With MEAM (force field), we obtain for Cu5Pd in #12 (+1.6% (010) biaxial strain) an energy relative to the unstrained cell of 4.182 meV/atom and a mean in-plane stress, positive in tension of 3.440 GPa. Calculations on YHfRu2 in P4/mmm (-3.6% biaxial strain in the (001) plane) with MACE-MPA-0 (machine-learned potential) yield an energy relative to the unstrained cell of 50.50 meV/atom and a mean in-plane stress, positive in tension of -12.34 GPa. Calculations on SnNi4Lu in #216 (+1% (001) biaxial strain) with MACE-MPA-0 (machine-learned potential) yield an energy relative to the unstrained cell of 1.039 meV/atom and a mean in-plane stress, positive in tension of 1.156 GPa. With non-SCC DFTB (tight binding), we obtain for α-quartz SiO2 ((0001)-plane biaxial strain: +2%, cell clamped out of plane) an energy relative to the unstrained cell of 2.242 meV/atom and a mean in-plane stress, positive in tension of 1.409 GPa. Calculations on Sn4Ge3Si5 in #8 ((100)-plane biaxial strain: +3%, cell clamped out of plane) with GGA-PBEsol yield an energy relative to the unstrained cell of 19.00 meV/atom and a mean in-plane stress, positive in tension of 3.647 GPa. Calculations on GeSi3 in #160 (+4.5% (0001) biaxial strain) with PET-MAD-S 1.6 (machine-learned potential) yield an energy relative to the unstrained cell of 45.87 meV/atom and a mean in-plane stress, positive in tension of 7.413 GPa. Calculations on Co6ZrGe3Si3 in #187 ((0001)-plane biaxial strain: +2%, cell clamped out of plane) with GGA-PBEsol (remark: doubtful) yield an energy relative to the unstrained cell of 12.99 meV/atom. Calculations on Pb6SeTe5 in #164 (under uniaxial strain of +1% in the [11-20] direction) with GGA-PBEsol yield an energy relative to the unstrained cell of 0.500 meV/atom and a uniaxial stress, positive in tension of 0.494 GPa. Calculations on WMo in Cmmm (+2.4% biaxial strain in the (100) plane, other dimensions held) with CHGNet 0.3.0 (machine-learned potential) yield an energy relative to the unstrained cell of 34.56 meV/atom and a mean in-plane stress, positive in tension of 12.93 GPa. With PET-MAD-S 1.6 (machine-learned potential), we obtain for NiCo3Si8 in #65 (+0.8% (001) biaxial strain) an energy relative to the unstrained cell of 1.450 meV/atom and a mean in-plane stress, positive in tension of 2.270 GPa. Calculations on an atomically thin sheet of WS2 (biaxially strained in plane by +1%) with MACE-MPA-0 (machine-learned potential) yield an energy relative to the unstrained cell of 2.982 meV/atom and a mean in-plane stress, positive in tension of 1.589 N/m. Calculations on InGa3Te2Se2 in P3m1 (-2.4% biaxial strain in the (0001) plane) with vdW-DF-cx yield an energy relative to the unstrained cell of 9.876 meV/atom and a mean in-plane stress, positive in tension of -2.385 GPa. With GGA-PBE, we obtain for MgHgS2 in #156 (under uniaxial strain of +1% in the [0001] direction) an energy relative to the unstrained cell of 0.486 meV/atom and a uniaxial stress, positive in tension of 0.649 GPa. With SevenNet-l3i5 (machine-learned potential), we obtain for an atomically thin sheet of Ga5In3Se8 (biaxially strained in plane by +1%) an energy relative to the unstrained cell of 1.544 meV/atom and a mean in-plane stress, positive in tension of 0.729 N/m. Calculations on Hg2Zn3S4Se in Imm2 (+4.5% shear strain between [100] and [010]) with PET-OMAD-S (machine-learned potential) yield an energy relative to the unstrained cell of 2.081 meV/atom and a shear stress of 0.657 GPa. Calculations on Al4Sr in #139 (+1.6% (100) biaxial strain) with PET-MAD-S 1.6 (machine-learned potential) yield an energy relative to the unstrained cell of 3.423 meV/atom and a mean in-plane stress, positive in tension of 1.565 GPa.